DFT results

- tetragonal La<sub>5</sub>Zn<sub>3</sub>P<sub>3</sub>O<sub>5</sub>Br<sub>2</sub> (P4/nmm), (001) surface: r2SCAN surface energy 0.06 J/m²
- ZrTaN2 (P63/mmc), (10-11) surface: r2SCAN surface energy 1.95 J/m²
- hexagonal MnAuSe<sub>2</sub> (P6<sub>3</sub>/mmc), (10-11) surface: r2SCAN surface energy 0.39 J/m²
- Ac3AlO6 (P21/c), (112) surface: r2SCAN surface energy 0.67 J/m²
- hexagonal Au<sub>7</sub>Hg (P-6m2), (10-13) surface: r2SCAN surface energy 0.79 J/m²
- rhombohedral Mg<sub>4</sub>Zn<sub>2</sub>As<sub>2</sub>Te<sub>3</sub> (R-3m), (01-15) surface: r²SCAN+rVV10 surface energy 0.65 J/m²
- cubic LiAlC (F-43m), (331) surface: r2SCAN (remark: may be polar) surface energy 1.70 J/m²
- cubic Zn<sub>2</sub>Ge<sub>3</sub>O<sub>8</sub> (P4<sub>3</sub>32), (110) surface: r2SCAN surface energy 1.24 J/m²
- orthorhombic BiSbS<sub>4</sub> (Cmc2<sub>1</sub>), (001) surface: r²SCAN+rVV10 surface energy 0.25 J/m²
- tetragonal BeCoRhO<sub>4</sub> (P4<sub>1</sub>22), (101) surface, spin polarization neglected: r2SCAN (remark: may be polar) surface energy 1.95 J/m²
- hexagonal Ti<sub>10</sub>Ge<sub>3</sub>Si<sub>3</sub> (P-62m), (11-22) surface: r2SCAN surface energy 2.06 J/m²
- monoclinic TaNb<sub>2</sub>O<sub>6</sub> (P2<sub>1</sub>/c), (010) surface: r2SCAN (remark: perhaps lowered by a distortion) surface energy 1.18 J/m²
- trigonal In<sub>8</sub>Te (P-3m1), (10-10) surface: r²SCAN+rVV10 surface energy 0.55 J/m²
- tetragonal Ru<sub>2</sub>TiSb (I4/mmm), (114) surface: r2SCAN surface energy 1.66 J/m²
- cubic FeHfTe (F-43m), (211) surface, spin polarization neglected: r2SCAN (remark: may be polar) surface energy 1.82 J/m²
- NASICON-type NaSn<sub>2</sub>(PO<sub>4</sub>)<sub>3</sub> (R-3), (10-14) surface: r2SCAN surface energy 1.02 J/m²